When an isolated pair of neutral F and Ti atoms (lowest electronic state found, relative to the separate atoms) is calculated with scalar-relativistic ωB97M-V (remark: not checked against measurements), the E_int at R = 1.5 Å is -4.190 eV.

When a nearest-neighbor Cᵢ–Cᵢ pair in 4H-SiC (4H polytype, charge +2, on the C site with 4 Si at 1.88 to 1.90 Å and the C site with 4 Si at 1.89 Å, atom: Si with 5 C at 1.79 to 1.98 Å and 2 Si at 2.63 Å, 1.8 Å from the defect) is calculated with r²SCAN ΔSCF (remark: such values missed their lab check; the frozen core may make Si's shifts 10 to 20% too large), the initial-state Si 2p binding-energy shift with respect to the corresponding site in the pristine crystal is 1.43 eV.

When the dissociation of adsorbed CHNH into adsorbed CH and NH on Si-terminated hexagonal MoSi₂(101̄1) is calculated with optB88-vdW//rev-vdW-DF2 (remark: the same calculation in rev-vdW-DF2 missed its lab check; the barrier may be too low, as DFT didn't follow the whole path), the forward activation barrier from the adsorbed reactant is 1.08 eV.

We ran r²SCAN+rVV10 on r²SCAN geometries on the recoil ejection of Cl from the surface of bare p(2×2) buckled-dimer (100) surface of silicon modified by adding 3.4 chlorine atoms per square nanometer (kick along the outward normal to the Cl atom, which has 1 Cl-Si bond to the surface and is outermost, 1.18 nm² cell at 0 K) (remark: the same calculation in r2SCAN missed its lab check on differences between elements' cohesive energies) and found that its unrelaxed removal energy of neutral Cl (all atoms fixed) is 4.17 eV.

When the aqueous conversion of [Ce(C3H2O4)(OH)(H2O)6] (dodecahedral, doublet, ligand bound by 1 carboxyl O) to [Ce(C3H2O4)(OH)(H2O)4] (capped octahedral, doublet, ligand bound by 2 carboxyl O) (balanced by liquid water; ligand, in any protonation state: malonate) is calculated with ωB97M-V/SMD//B3LYP-D4 with no outer waters (remark: not checked against measurements), the standard ΔG at 25 °C is -14.1 kJ mol⁻¹.

We ran scalar-relativistic LDA on the Rb–Sr pair (neutral atoms, isolated) (lowest electronic state found, head-on collision, by centre-of-mass energy) (remark: not checked against measurements) and found that its r_min at 1000 eV is 0.632 Å and its r_min at 3000 eV is 0.4505 Å.

We ran r²SCAN+rVV10 on the reaction O-H* + TaCl5 → O-TaCl4* + HCl (first ligand exchange) on amorphous Ta₂O₅ with 4.7 OH/nm² (1.27 nm² cell) (remark: one patch of a glass that a learned potential made; other bonds change too) and found that its zero-point vibrational energy (ZPVE) correction to the barrier height, measured from the adsorbed state is -0.14 eV, its zero-point energy correction to the transition-state energy relative to the separated reactants is -0.11 eV, its zero-point energy correction to the adsorption energy before reaction is 0.03 eV and its zero-point energy correction to the reaction energy from the separated reactants to the separated products is -0.11 eV.

When Cl substituting for C in a Ti₃AlC(001)/monoclinic HfO₂(001)/Ti₃AlC(001) stack (0.8 Å inside the electrode from interface 1, at a site bonded to 6 Ti, 7.5×10¹³ per cm²) is calculated with r2SCAN (remark: one site in one model; the defect moves or rebonds away from this site; includes a wider rearrangement of the stack; far spins add noise; not checked against measurements), the formation energy at the electrode's Fermi level (against Cl2 molecules and graphite) is 1.40 eV.